| compound | symmetry | functional | theoretical band gap [eV] |
|---|---|---|---|
| monoclinic CoNi₅Br₁₂ | No. 12 | hybrid DFT (HSE06) | 3.38 |